the reaction Rh(C2H4)2Cp(g) + 20 O3(g) → Rh(s) + 9 CO2(g) + 9/2 H2(g) + 20 O2(g) + 2 H2O(g); rev-vdW-DF2 (remark: this method missed its lab check, putting depositions too far uphill); electronic reaction energy: -67.30 eV; reaction free energy with each gas at 1 bar (200 °C): -77.14 eV; reaction free energy with each gas at 1 bar (300 °C): -79.11 eV; reaction free energy with each gas at 1 bar (400 °C): -81.05 eV
reaction MoH2(EtCp)2(g) + 14 HCOOH(g) → Mo(s) + 28 CO(g) + 24 H2(g); r²SCAN+rVV10//rev-vdW-DF2 (remark: this method missed its lab check, putting depositions too far uphill); electronic reaction energy: 38.73 eV; reaction free energy with each gas at 1 bar (200 °C): 8.14 eV; reaction free energy with each gas at 1 bar (300 °C): 3.03 eV; reaction free energy with each gas at 1 bar (400 °C): -2.12 eV
reaction RuOF4(g) + 2 H2O(g) → Ru(s) + 3/2 O2(g) + 4 HF(g); rev-vdW-DF2 (remark: this method missed its lab check, putting depositions too far uphill); electronic reaction energy: 2.55 eV; reaction free energy with each gas at 1 bar (200 °C): 0.82 eV; reaction free energy with each gas at 1 bar (300 °C): 0.49 eV; reaction free energy with each gas at 1 bar (400 °C): 0.16 eV
reaction Ir(acac)(CO)2(g) + 27/2 H2O2(g) → Ir(s) + 7 CO2(g) + 17 H2O(g), acac: acetylacetonate; RPBE//rev-vdW-DF2 (remark: this method missed its lab check, putting depositions too far uphill); electronic reaction energy: -43.38 eV; reaction free energy with each gas at 1 bar (200 °C): -49.67 eV; reaction free energy with each gas at 1 bar (300 °C): -50.90 eV; reaction free energy with each gas at 1 bar (400 °C): -52.11 eV
reaction Co(acac)3(g) + 1/2 H2(g) + 2 SiH4(g) → CoSi2(s) + 2 CH2CO(g) + 5 C2H4(g) + CO(g) + 3 H2O(g), acac: acetylacetonate; rev-vdW-DF2 (remark: this method missed its lab check, putting depositions too far uphill); electronic reaction energy: 4.49 eV; reaction free energy with each gas at 1 bar (200 °C): -1.53 eV; reaction free energy with each gas at 1 bar (300 °C): -2.77 eV; reaction free energy with each gas at 1 bar (400 °C): -3.99 eV